{"formula": "S2Se2SnV", "sg": "P-3m1, no. 164", "xc": "rev-vdW-DF2", "average DOS within approximately ±0.2 eV of the Fermi level [states/eV per atom]": 0.292, "spin polarisation near the Fermi level [%]": 69.94, "highest spin magnetic moment among all atomic sites [Bohr magnetons]": 1.145}
{"formula": "Nb6MnMg", "sg": "Pm-3", "xc": "LDA (VWN)", "remark": "doubtful", "average DOS within approximately ±0.2 eV of the Fermi level [states/eV per atom]": 0.766}
{"formula": "Ta2V4FeIr", "sg": "Pm", "case": "+0.5% uniaxial strain along [010]", "xc": "PBEsol", "average DOS within approximately ±0.2 eV of the Fermi level [states/eV per atom]": 0.705, "strain-induced change in total energy [meV per atom]": 0.456, "tension-positive uniaxial stress [GPa]": 1.961}
{"formula": "NbPtTaTe6", "sg": "Cm, no. 8", "case": "+3% biaxial strain in the (001) plane", "xc": "r2SCAN", "average DOS within approximately ±0.2 eV of the Fermi level [states/eV per atom]": 0.243}
{"formula": "EuPd4Sn4Sr", "sg": "P4mm, no. 99", "xc": "PBEsol", "remark": "doubtful", "average DOS within approximately ±0.2 eV of the Fermi level [states/eV per atom]": 0.996}
{"formula": "Cu2FeAlO4", "sg": "P-3m1", "xc": "LDA", "average DOS within approximately ±0.2 eV of the Fermi level [states/eV per atom]": 0.462, "spin polarisation near the Fermi level [%]": -93.91, "highest spin magnetic moment among all atomic sites [Bohr magnetons]": 1.012}
{"formula": "Al2Au5Ca2", "sg": "P4/mmm, no. 123", "xc": "SG4", "remark": "doubtful", "average DOS within approximately ±0.2 eV of the Fermi level [states/eV per atom]": 0.410}
{"formula": "HgPbS2", "sg": "Amm2, no. 38", "case": "at 4 GPa", "xc": "rMS-RPBEl", "average DOS within approximately ±0.2 eV of the Fermi level [states/eV per atom]": 0.243, "average electron speed at the Fermi level [10⁵ m/s]": 5.049}